{"formula": "PbSc2O2", "sg": "I4/mmm", "xc": "r2SCAN", "mass density [g/cm3]": 6.26, "decomposition energy (negative if stable) [meV atom⁻¹]": 33, "atomisation energy per atom [eV/atom]": 5.99, "electronic DOS g(EF) [per eV per atom]": 0.18}
{"formula": "Cu2WO5", "sg": "C2/m", "xc": "HSE06", "calculated Eg^dir [eV]": 3.42, "mass density [g/cm3]": 5.85, "decomposition energy (negative if stable) [meV atom⁻¹]": 28}
{"formula": "Ru4Ir5", "sg": "I4/mmm", "xc": "r2SCAN", "modulus of elasticity in shear [GPa]": 243, "E [GPa]": 596}
{"formula": "SrCaCl2F2", "sg": "P4/nmm", "xc": "r2SCAN", "modulus of elasticity in shear [GPa]": 28, "E [GPa]": 73}
{"formula": "Co2CuGe2", "sg": "Pmma", "xc": "r2SCAN", "atomic volume [Å^3/atom]": 13}
{"formula": "Ge3Se4", "sg": "C2/m", "xc": "r2SCAN+rVV10", "net magnetization [μB per atom]": 0.0}
{"formula": "InGeTe3", "sg": "R-3", "xc": "r2SCAN+rVV10", "net magnetization [μB per atom]": 0.0}
{"formula": "Ba3Ti4O9", "sg": "C2", "xc": "r2SCAN+U", "atomic volume [Å^3/atom]": 14}
{"formula": "CuCrO2", "sg": "R-3m", "xc": "r2SCAN+U", "net magnetization [μB per atom]": 0.0}
{"formula": "HfZr2C2", "sg": "C2/c", "case": "(11-1) surface", "xc": "r2SCAN", "surface energy [J m-2]": 2.1}
{"formula": "CNS2F5", "sg": "P-1", "case": "(100) facet", "xc": "r2SCAN+rVV10", "surface energy [J m-2]": 0.1}
{"formula": "Cu3(AsO4)2", "sg": "P-1", "xc": "r2SCAN+U", "modulus of elasticity in shear [GPa]": 42, "E [GPa]": 106}